Calculated properties

* La₃GaTe₂ (Fddd): HSE06 formation energy per atom -1.4 eV atom⁻¹
* InGaTe (Imma): HSE06 formation energy per atom -0.2 eV atom⁻¹
* L12 Fe₃Ga: r2SCAN, for the best-conducting or the mean polarisation (remark: above a zero of ε1 at 0.45 eV that is too damped to count) lowest plasmon resonance energy (max-conductivity or avg. polarization) 18.24 eV
* KYCu₂P₂ (P3̄m1): phonons alone in r2SCAN, at 300 K electronic mean free path ℓ at room temperature from r²SCAN, with any spin–orbit coupling correction included 10.6 nm, phonon-limited electrical resistivity at room temperature 65.43 μΩ·cm
* Ba₃Sc₂O₆ (I4/mmm): an optimally tuned hybrid (PBE-based, with a spin-orbit correction) calculated lowest direct band gap minus fundamental band gap from the optimally tuned hybrid 0.00 eV
* Sr₂GaIrO₆ (C2/m): r²SCAN mass density 7.41 g/cc, decomposition energy (negative if stable) 18 meV/atom, cohesive energy (E_coh) 5.18 eV atom⁻¹, DOS at E_F 0.35 per eV per atom
* Ca₂ScNbO₆ (P2₁/c): r²SCAN elastic shear modulus 96 GPa, Young's modulus 241 GPa
* Cu2InAlS4 (I-4): r²SCAN volume per atom 20 Å^3/atom
* ZrSb (Cmcm), (041)-oriented surface: r²SCAN surface energy γ 1.1 J/m2
* Fe₂Co₃Ga (P3̄m1), (112̄0)-oriented surface: r²SCAN work function Φ 4.8 eV
* BiZn₂VO₆ (P1̄): r2SCANh formation energy per atom -1.9 eV atom⁻¹
* CuGeAsS (R3m), start: HSE06: GW (G₀W₀@HSE06) calculated energy band gap 0.1 eV